Within r²SCAN, Ti2RuCu (P4/mmm) is found to have a CIELAB lightness of 75, a CIELAB red-green coordinate a* of 2, a CIELAB b* of 2 and a metric chroma C*_ab of 3.
CsAgZn₂Cl₆ (C2/c) was studied in r2SCAN+rVV10, where its Zn-site V_zz equals 4.11 ×10²¹ V/m², its EFG asymmetry parameter η at the Zn site equals 0.95, its magnitude of the Zn quadrupole coupling constant equals 12.1 MHz and its Zn NQR frequency ν_NQR (highest line) equals 3.23 MHz.
C₁₂H₂₄CdN₁₀O₁₀ (P1̄) was studied in r2SCAN+rVV10, where its G equals 9.0 GPa, its elastic modulus equals 23.6 GPa, its Poisson ratio equals 0.31, its mass per unit volume equals 1.94 g/cm^3, its modulus of hydrostatic compression equals 15.8 GPa and its universal anisotropy index A^U equals 6.1.
C6H10Cl2CuN14 (P21/c) was studied in r2SCAN+rVV10, where its number of 1s electrons per hydrogen atom in filled states equals 0.7, its normalized first moment of the occupied H 1s projected density of states about the VBM equals -6.34 eV, its number of 3p electrons per chlorine atom in filled states equals 5.6 and its normalized first moment of the occupied Cl 3p projected density of states about the VBM equals -1.95 eV.
RbNaPuCl₆ (P3̄1c) was studied in r2SCAN+U, where its average atomic basin volume of rubidium from Bader analysis equals 29.7 Å3, its average atomic basin volume of sodium from Bader analysis equals 9.3 Å3, its average atomic basin volume of plutonium from Bader analysis equals 18.1 Å3 and its average atomic basin volume of chlorine from Bader analysis equals 36.7 Å3.
C₂₉H₂₉NO₈S₂ (P1) was studied in r2SCAN+rVV10, where its energy separation between the two highest valence bands equals 0.00 eV.
SrCoAs₂O₇ (P2₁/c) was studied in r2SCAN+U shifted to the HSE06 gap, where its refractive index along the b axis at 589 nm equals 1.77, its refractive index n for 589 nm light polarised almost normal to the a–b plane equals 1.78 and its principal refractive index at 589 nm (5° from a) equals 1.80.
TaNb₆Sb (Amm2) was studied in r²SCAN, where its average Bader charge of Ta equals -0.03 e, its average Bader charge of Nb equals 0.19 e and its average Bader charge of Sb equals -1.09 e.
Within r2SCAN+U, Tl₂Co₃ScF₁₂ (C2/m) is found to have a magnitude of the Co spin magnetic moment with spin-orbit coupling of 2.82 μ_B and a total spin moment M_spin with spin–orbit coupling (SOC) of 3.25 μB per formula unit.
Within r2SCAN+U, AgMn₆(P₃O₁₀)(P₂O₇)₂ (P2₁/m) is found to have a theoretical band gap of 2.56 eV.
Ba₂Cu₂NiF₁₂ (P1̄) was studied in r2SCAN+U, where its CBM effective mass equals 2.70 m_e.
La₂RhZn₅ (Cmcm) was studied in r²SCAN, where its real permittivity ε′ at 633 nm equals -9.5 and its imaginary part of the dielectric function at 633 nm equals 17.
CaAg3O(PO4)3 (P21/m) was studied in HSE, where its theoretical minimum direct band gap equals 0.97 eV.
Within r²SCAN, NiAuZn (I4mm) is found to have an absorptive part ε_2 of the interband dielectric function averaged from 800 to 2500 nm of 31.
Within r²SCAN, La₆CoRh (R3̄) is found to have a real permittivity ε′ at 633 nm of -6.0 and an imaginary part of the dielectric function at 633 nm of 19.
Within r²SCAN, Eu2H3I (P-3m1) is found to have a valence-band hole effective mass within the ab plane of 0.16 m_e and a m_h* (∥ c) of 7.4 m_e.